* Ga4SeS3Te2 (space group Cm, No. 8): DFT (PBEsol) E_f -0.54 eV atom⁻¹